DFT results

Compound  Symmetry  Theory  Magnetization M [μ_B/atom]
Na8Ni5O10  Cm  r2SCAN  0.1